Calculated properties

r²SCAN run on LiBeN₂H₅F₄ in Pna2₁ (remark: signs depend on the cell's orientation) finished: piezoelectric stress coefficient (e15) = 0.01 C/m², piezoelectric stress coefficient (e24) = -0.03 C/m², piezoelectric stress coefficient (e31) = -0.27 C/m², piezoelectric stress coefficient (e32) = -0.13 C/m², piezoelectric stress coefficient (e33) = 0.36 C/m²
r²SCAN and HSE06 run on RuSbO₄ in I4₁md (remark: signs depend on the cell's orientation) finished: piezoelectric stress coefficient (e15) = -0.12 C/m², piezoelectric stress coefficient (e31) = -0.09 C/m², piezoelectric stress coefficient (e33) = 0.11 C/m²
r²SCAN+rVV10 and r²SCAN run on Ga₂Te₂Se in Cc (remark: signs depend on the cell's orientation) finished: piezoelectric stress coefficient (e11) = 0.11 C/m², piezoelectric stress coefficient (e12) = 0.09 C/m², piezoelectric stress coefficient (e13) = 0.01 C/m², piezoelectric stress coefficient (e15) = 0.05 C/m², piezoelectric stress coefficient (e24) = 0.09 C/m², piezoelectric stress coefficient (e26) = 0.00 C/m²
r²SCAN run on verneite (Na₂Ca₃Al₂F₁₄) (remark: signs depend on the cell's orientation) finished: piezoelectric stress coefficient (e14) = 0.14 C/m²
r²SCAN run on Ca₃Si₉B₃₆C in R3m (remark: signs depend on the cell's orientation) finished: piezoelectric stress coefficient (e15) = -0.01 C/m², piezoelectric stress coefficient (e22) = 0.00 C/m², piezoelectric stress coefficient (e31) = 0.00 C/m², piezoelectric stress coefficient (e33) = -0.01 C/m²
r²SCAN+U and HSE06 run on AgNi₂RuO₆ in R3 (remark: signs depend on the cell's orientation) finished: piezoelectric stress coefficient (e11) = -0.35 C/m², piezoelectric stress coefficient (e14) = 0.03 C/m², piezoelectric stress coefficient (e15) = -0.24 C/m², piezoelectric stress coefficient (e22) = 0.22 C/m², piezoelectric stress coefficient (e31) = -0.34 C/m², piezoelectric stress coefficient (e33) = -0.83 C/m²
r²SCAN+rVV10 and r²SCAN run on ZnInGaTe4 in I-4 (remark: signs depend on the cell's orientation) finished: piezoelectric stress coefficient (e14) = 0.11 C/m², piezoelectric stress coefficient (e15) = 0.04 C/m², piezoelectric stress coefficient (e31) = 0.01 C/m², piezoelectric stress coefficient (e36) = 0.09 C/m²
r²SCAN+rVV10 and r²SCAN run on Tl₂ZnI₄ in P2₁ (remark: signs depend on the cell's orientation) finished: piezoelectric stress coefficient (e14) = 0.02 C/m², piezoelectric stress coefficient (e16) = 0.03 C/m², piezoelectric stress coefficient (e21) = -0.05 C/m², piezoelectric stress coefficient (e22) = -0.31 C/m², piezoelectric stress coefficient (e23) = -0.02 C/m², piezoelectric stress coefficient (e25) = 0.02 C/m²
r²SCAN run on Ba4Lu6O13 in Iba2 (remark: signs depend on the cell's orientation) finished: piezoelectric stress coefficient (e15) = -0.15 C/m², piezoelectric stress coefficient (e24) = -0.12 C/m², piezoelectric stress coefficient (e31) = -0.24 C/m², piezoelectric stress coefficient (e32) = -0.59 C/m², piezoelectric stress coefficient (e33) = -0.30 C/m²
r²SCAN+U and HSE06 run on CoMnP₂O₇ in P1 (remark: signs depend on the cell's orientation) finished: piezoelectric stress coefficient (e31) = 0.00 C/m², piezoelectric stress coefficient (e32) = 0.47 C/m², piezoelectric stress coefficient (e33) = -0.49 C/m², piezoelectric stress coefficient (e34) = 0.08 C/m², piezoelectric stress coefficient (e35) = 0.08 C/m², piezoelectric stress coefficient (e36) = 0.13 C/m²
r²SCAN+U and HSE06 run on SnGeVO6 in P42nm (remark: signs depend on the cell's orientation) finished: piezoelectric stress coefficient (e15) = 0.16 C/m², piezoelectric stress coefficient (e31) = 0.04 C/m², piezoelectric stress coefficient (e33) = -0.14 C/m²
r²SCAN+rVV10 and r²SCAN run on Ba₃Sb₂P in P6̄2m (remark: signs depend on the cell's orientation) finished: piezoelectric stress coefficient (e11) = 0.02 C/m²